{"formula": "one Fe atom on free-standing pristine monolayer 1H-MoSe2", "case": "at the transition state for passing through", "xc": "r2SCAN+rVV10", "distortion energy of the sheet [eV]": 3.44}